InSiS3, sheet | GW (G₀W₀@r2SCAN) | calculated band gap Eg: 3.78 eV
Ca6PtO8 [Fm-3m] | DD-r2SCANH | calculated largest spacing between adjacent energy levels near the Fermi level: 4.656 eV | calculated energy gap between occupied and unoccupied states: 4.656 eV
delta-Al₃Ni₂ [P3̄m1, trigonal], gallium substitutional on nickel, 1 in 12 | AM05 | density of states N(E) averaged over approximately EF ± 0.4 eV: 0.246 states/eV per atom
RhPd4Ni4 [I4/mmm], (110) surface, 11.2 Å film | r2SCAN+rVV10 | surface energy: 2.10 J m-2